Computed values

LDA run on AgW3 in Immm finished: DOS near E_F (about ±0.2 eV) = 0.670 states/eV per atom, average v_F = 4.112 10⁵ m/s
HISS run on BAl3N2As2 in P3m1 finished: DOS near E_F (about ±0.2 eV) = 0.070 states/eV per atom
OFR2 run on AgNi4Sc in F-43m finished: DOS near E_F (about ±0.2 eV) = 1.065 states/eV per atom
HSE06 run on HfAuZn2 in Fm-3m finished: DOS near E_F (about ±0.2 eV) = 0.440 states/eV per atom, average v_F = 5.478 10⁵ m/s